Calculations on trigonal MoPt2Au2 [No. 164] (uniaxial [1-100] strain of +2%, laterally clamped) with DFT-r2SCAN yield a min. optical phonon freq. at Γ (imag. as negative) of 24.25 cm^-1.